When Mg2B (space group P-3m1) is calculated with r2SCAN, the density of states within about 0.4 eV of the Fermi level is 0.280 states/eV per atom. When CaCuBi (space group P6_3mc, no. 186) is calculated with PBEsol, the density of states within about 0.4 eV of the Fermi level is 0.111 states/eV per atom. We ran r2SCAN on the point defect Va_Mg⁰ (10-fold site) in Mg9LaSc2 (space group C2/m, no. 12) (36-atom cell) and found that its density of states within about 0.4 eV of the Fermi level is 0.858 states/eV per atom. When Y6Ni6Al2Ga (space group Immm, no. 71) is calculated with PBEsol, the density of states within about 0.4 eV of the Fermi level is 0.785 states/eV per atom and the energy of mixing from Y2Ni2Ga and Y2Ni2Al in the Immm structure is -0.230 meV/atom.